First-principles data

- Br2 I1 In2 Rb1 (I4/mmm): LDA V/N 37.0 Å3/atom